{"formula": "Rb3Al2GaBi3H3", "sg": "R3", "case": "+1% uniaxial strain along [1-100]", "xc": "DSH", "calculated lowest direct bandgap [eV]": 1.013}
{"formula": "tetragonal Ga2SbS4", "sg": "I4/m, #87", "xc": "r2SCAN meta-GGA", "remark": "without LO-TO splitting", "ω_max(Γ) [1/cm]": 394}
{"formula": "tetragonal Na2AgPO4", "sg": "I-42m, #121", "xc": "DFT (PBEsol)", "minimum optical phonon frequency ω_min at the Γ point (imaginary modes negative) [1/cm]": 58.18, "relative permittivity εr (electronic contribution, averaged over directions)": 2.979, "polarization-averaged long-wavelength refractive index": 1.726, "birefringence (ne − no)": -0.149}
{"formula": "tetragonal CaAuCuSi2", "sg": "I-4m2, #119", "xc": "DFT (PBEsol)", "average volume per atom [A^3/atom]": 17.1}